Calculated properties

compound, symmetry, method, remark, result
orthorhombic OsBiSb, Pmn2₁, PET-OMat-S+D3(BJ) (machine-learned potential), -, "frequency of the lowest Γ-point optical mode (negative values denote imaginary frequencies) 64.92 1/cm; lattice thermal conductivity at room temperature, averaged over x, y and z 14.71 W/m·K; average κ_L at room temperature (isotopically pure) 14.84 W/m·K"
tetragonal HfPtO₄, I4₁md, vdW-DF-C09, doubtful: it includes the strain energy of another functional's geometry, formation energy from the elements -2.25 eV atom⁻¹
tetragonal AgCuZn₂, I4̄m2, DFT (r2SCAN), doubtful, c-axis unscreened plasma energy 6.997 eV
tetragonal silver zinc phosphate, I4̄, hybrid DFT (HSE06), -, single-crystal elastic constant C13 65.54 GPa; single-crystal elastic constant C33 88.95 GPa; single-crystal elastic constant C44 26.11 GPa; Poisson's ratio (Voigt–Reuss–Hill average) 0.367; polycrystalline longitudinal elastic wave velocity v_l 4.845 km s⁻¹; aggregate shear-wave velocity V_S 2.217 km s⁻¹